Simulation summary

Within PBEsol, orthorhombic VCr<sub>5</sub> (Cmmm, orthorhombic) is found to have a density of states within about 0.2 eV of the Fermi level of 0.570 states/eV per atom.

Within HSE06, hexagonal LiICl<sub>2</sub> (P6<sub>3</sub>/mmc, hexagonal) (at 1 GPa) is found to have a volume of 26.2 Å³ per atom.

Within r²SCAN, monoclinic SrAuO<sub>2</sub> (C2/m, monoclinic) (-1.5% uniaxial strain along [010]) is found to have a calculated band gap of 1.78 eV.

Within HSE03, tetragonal In<sub>3</sub>PtAu<sub>2</sub> (P4/mmm, tetragonal) (on the lattice of Mg3PtAu2) is found to have a calculated band gap of 0.00 eV.

Within v2-sregTM, tetragonal FeNi<sub>2</sub>Ga (I4/mmm, tetragonal) (on the lattice of FePt2Ga) is found to have a calculated band gap of 0.00 eV.

Within GW (G0W0@r²SCAN), orthorhombic CBr<sub>2</sub>O<sub>4</sub> (Pna2<sub>1</sub>, orthorhombic) is found to have a calculated smallest direct gap of 4.404 eV.

trigonal Pd<sub>2</sub>AuCuSn<sub>4</sub> (P-3m1, trigonal) was studied in r²SCAN, where its formation energy equals -0.29 eV per atom.

Within MACE-MPA-0 (machine-learned potential), Pr2S2Te (I4/mmm) is found to have a volume of 30.8 Å³ per atom.

trigonal Hf<sub>6</sub>ScGaN (P3m1, trigonal) was studied in PBEsol, where its elastic constant C33 equals 210.3 GPa, its elastic constant C44 equals 56.18 GPa, its Poisson's ratio (Hill average) equals 0.311, its longitudinal speed of sound in a polycrystal equals 3.958 km/s, its transverse speed of sound in a polycrystal equals 2.072 km/s and its elastic Debye temperature equals 259.3 K.

Within TM, tetragonal WPd<sub>5</sub>Te (P4/mmm, tetragonal) (remark: doubtful: it includes the strain energy of another functional's geometry) is found to have a formation energy of -0.03 eV per atom.

triclinic Ag<sub>2</sub>CuPO<sub>4</sub> (P1, triclinic) (-1.6% uniaxial strain along [001]) was studied in HSE06, where its calculated smallest direct gap equals 2.135 eV and its hole mass (harmonic mean over directions) equals 2.460 m_e.

Within PBEsol, CoRu2Sb (Fm-3m) (+2% biaxial strain in the (111) plane) is found to have a net magnetic moment of 0.69 μB per atom.

Cs2U2O7 (C2/m) (+1.5% biaxial strain in the (001) plane) was studied in HSE06, where its calculated smallest direct gap equals 3.548 eV.

Within mBEEF, tetragonal Ti<sub>3</sub>Au<sub>5</sub> (P4/mmm, tetragonal) (+2.25% shear strain between [001] and [100]) is found to have a net magnetic moment of 0.32 μB per atom.

Within TPSS, tetragonal LaVO4 (I41/amd) (+2% uniaxial strain along [100], other dimensions held) (remark: doubtful) is found to have a hole mass (harmonic mean over directions) of 1.559 m_e.

orthorhombic Ca<sub>2</sub>CdAsBi (Cmc2<sub>1</sub>, orthorhombic) was studied in MACE-MPA-0 (machine-learned potential), where its bulk modulus equals 39 GPa.

Within r²SCAN+D3(BJ), tetragonal Hf<sub>6</sub>ZrTiN<sub>2</sub> (P4/mmm, tetragonal) is found to have a formation energy of -0.79 eV per atom.

cubic Lu<sub>3</sub>ScSb<sub>4</sub> (Pm-3m, cubic) (+3% uniaxial strain along [111]) was studied in PBEsol (remark: doubtful), where its energy relative to the unstrained cell equals 2.616 meV/atom.

tetragonal MnNiZn<sub>4</sub>Cd<sub>2</sub> (P4/mmm, tetragonal) was studied in EV93, where its net magnetic moment equals 0.40 μB per atom.

Within PBEsol+DMFT, orthorhombic FeCo<sub>2</sub>Ni<sub>2</sub>Pt (Amm2, orthorhombic) (Amm2 order with 71% unlike pairs) is found to have a largest lasting moment of a d shell in the paramagnet of 2.527 μB and a largest instantaneous moment of a d shell of 2.766 μB.

hexagonal Ta<sub>2</sub>RuC (P6<sub>3</sub>/mmc, hexagonal) (at 15 GPa) was studied in HSEsol, where its density of states within about 0.2 eV of the Fermi level equals 0.430 states/eV per atom.

orthorhombic Ag<sub>2</sub>CuSbSe<sub>4</sub> (Fmm2, orthorhombic) was studied in r²SCAN, where its density of states within about 0.4 eV of the Fermi level equals 0.358 states/eV per atom.

TiNb6Au (Amm2) was studied in r²SCAN, where its volume equals 17.7 Å³ per atom.

Within PBEsol, orthorhombic Mn<sub>2</sub>Fe<sub>4</sub>CoNi<sub>5</sub> (Pmm2, orthorhombic) (-1% uniaxial strain along [010]) is found to have a density of states within about 0.4 eV of the Fermi level of 1.144 states/eV per atom, a spin polarisation near the Fermi level of 10.41 %, a largest spin moment on one atom of 2.535 μB, an energy relative to the unstrained cell of 0.764 meV/atom and a uniaxial stress, positive in tension of -2.438 GPa.